Simulation summary

We ran SevenNet-0+D3(BJ) (machine-learned potential) on H3Nb2S6Ta (No. 8) (on the lattice of TaNb2Se6H3) (remark: without LO-TO splitting) and found that its highest zone-center phonon frequency is 1297 cm⁻¹.